InP, cerium dopant on an indium site (CeIn) / r2SCAN+rVV10 with HSE06 band edges / 0–0 transition energy for electron capture starting from charge state +1: 1.16 eV / dFC (electron capture, initial charge state +1): 0.14 eV / average vibrational quantum for electron capture by a centre of charge +1: 34 meV / classical NMP barrier (e⁻ capture, initial charge state +1): 1.79 eV / luminescence band maximum for radiative capture of an electron by the defect with charge +1: 1.02 eV / PL FWHM (300 K, electron capture, initial charge +1): 0.22 eV